| crystal | system | method | remark | result |
|---|---|---|---|---|
| bare Mo(110) | reaction MoO2Cl2 → MoOCl2* + O* at a full inhibitor layer of 1-octanethiol (bound by OctSH → C8H17S* + ½ H2; 5.9 per nm²), less one molecule per cell,, 1.54 nm² cell, gas at 10 Pa | transition-state theory on r2SCAN+rVV10 | not checked against measurements; from a constrained structure, not a true saddle; the inhibitors move aside, over an unknown barrier; the reference layer relaxed to a lower form; the top may be a constrained point on the way into the layer; with estimated vibrations | log₁₀ of the Arrhenius prefactor for the surface reaction starting from the adsorbed state, in s⁻¹, at 400 °C 12.2; log10 of the rate constant from the adsorbed state in s⁻¹ at 400 °C 6.6 |
| amorphous HfO2 surface with an OH density of 6.7 nm⁻² | reaction [C4H7O2]* + HfCl4 → Cl* + [C4H7O2]HfCl3* at a full inhibitor layer of butanoic acid (bound by nPrCOOH + OH* → C4H7O2* + H2O; 5.0 per nm²), 1.19 nm² cell, gas at 10 Pa | transition-state theory on r2SCAN+rVV10 | not checked against measurements; a higher saddle may lie on the way; an unconfirmed saddle; one patch of a glass that a learned potential made; with estimated vibrations | log₁₀ of the Arrhenius prefactor for the surface reaction starting from the adsorbed state, in s⁻¹, at 250 °C 11.4; log10 of the rate constant from the adsorbed state in s⁻¹ at 250 °C 5.6 |
| (0001) face of ruthenium with atomic oxygen adsorbed in one of every four hcp hollows (2×2 periodicity) | reaction Ru(EtCp)2 → C14H17Ru* + H* (by C-H scission, with the H going to the surface's O; Ru(EtCp)2 = bis(ethylcyclopentadienyl)ruthenium) at a full inhibitor layer of butanethiol (bound by BuSH → C4H9S* + ½ H2; 5.7 per nm²), less one molecule per cell,, 1.76 nm² cell, gas at 10 Pa | transition-state theory on r2SCAN+rVV10 | not checked against measurements; from a constrained structure, not a true saddle; the inhibitors move aside, over an unknown barrier; the reference layer relaxed to a lower form; with estimated vibrations | log₁₀ of the Arrhenius prefactor for the surface reaction starting from the adsorbed state, in s⁻¹, at 250 °C 13.5; log10 of the rate constant from the adsorbed state in s⁻¹ at 250 °C -19.3 |
| clean TiN(100) | reaction [C3H5O]* + Ru(tmm)(CO)3 → [C3H5O]Ru(tmm)(CO)2* + CO (Ru(tmm)(CO)3 = tricarbonyl(trimethylenemethane)ruthenium) at a full inhibitor layer of acetone (bound by acetone → C3H5O* + ½ H2; 3.4 per nm²), 1.78 nm² cell, gas at 10 Pa | transition-state theory on r2SCAN+rVV10 | not checked against measurements; a higher saddle may lie on the way; from a constrained structure, not a true saddle; its electronic state is in doubt; the constraint may raise the top; the true top may be higher; with estimated vibrations | log₁₀ of the Arrhenius prefactor for the surface reaction starting from the adsorbed state, in s⁻¹, at 250 °C 13.1; log10 of the rate constant from the adsorbed state in s⁻¹ at 250 °C -14.3 |
| amorphous Al2O3 surface with an OH density of 7.2 nm⁻² | reaction MoCl5 → MoCl4* + Cl* at a full inhibitor layer of pinacolborane (bound by HBpin + H* → BC6H12O2* + H2; 2.7 per nm²), less one molecule per cell,, 1.11 nm² cell, gas at 10 Pa | transition-state theory on r2SCAN+rVV10 | not checked against measurements; from a constrained structure, not a true saddle; one patch of a glass that a learned potential made; the slab has a lower form; with estimated vibrations | log₁₀ of the Arrhenius prefactor for the surface reaction starting from the adsorbed state, in s⁻¹, at 400 °C 12.8; log10 of the rate constant from the adsorbed state in s⁻¹ at 400 °C 6.7 |
| clean (110) facet of W | reaction MoO2Cl2 → MoOCl2* + O* at a full inhibitor layer of butanethiol (bound by BuSH → C4H9S* + ½ H2; 6.1 per nm²), 1.48 nm² cell, gas at 10 Pa | transition-state theory on r2SCAN+rVV10 | not checked against measurements; from a constrained structure, not a true saddle; the adsorbed precursor is ionized, so this holds only at about one per cell; the inhibitors move aside, over an unknown barrier; the top may be a constrained point on the way into the layer; with estimated vibrations | log₁₀ of the Arrhenius prefactor for the surface reaction starting from the adsorbed state, in s⁻¹, at 400 °C 12.2; log10 of the rate constant from the adsorbed state in s⁻¹ at 400 °C -7.6 |
| clean (111) facet of Cu | reaction [C4H9S]* + Ru(tmm)(CO)3 → [C4H9S]Ru(tmm)(CO)2* + CO (Ru(tmm)(CO)3 = tricarbonyl(trimethylenemethane)ruthenium) at a full inhibitor layer of diethyl sulfide (bound by Et2S → C4H9S* + ½ H2; 2.7 per nm²), 1.48 nm² cell, gas at 10 Pa | transition-state theory on r2SCAN+rVV10 | not checked against measurements; an unconfirmed saddle; with estimated vibrations | log₁₀ of the Arrhenius prefactor for the surface reaction starting from the adsorbed state, in s⁻¹, at 250 °C 12.6; log10 of the rate constant from the adsorbed state in s⁻¹ at 250 °C -2.4; log10 of the probability of reaction per gas-surface collision at 250 °C -17.2 |
| methylated amorphous SiO2 (a model of SiOCH), with 2.8 Si-CH3 and 1.4 OH per nm² | reaction O-[C3H9Si]* + NiCp2 → O-Ni(C5H5)* + [C3H9Si]C5H5 (NiCp2 = bis(cyclopentadienyl)nickel) at a full inhibitor layer of (dimethylamino)trimethylsilane (bound by SiMe3(NMe2) + H* → SiC3H9* + C2H7N; 0.7 per nm²), 1.45 nm² cell, gas at 10 Pa | transition-state theory on r2SCAN+rVV10 | not checked against measurements; an unconfirmed saddle; its electronic state is in doubt; one patch of a glass that a learned potential made; the slab may have a lower form; with estimated vibrations | log₁₀ of the Arrhenius prefactor for the surface reaction starting from the adsorbed state, in s⁻¹, at 250 °C 12.2; log10 of the rate constant from the adsorbed state in s⁻¹ at 250 °C -14.2 |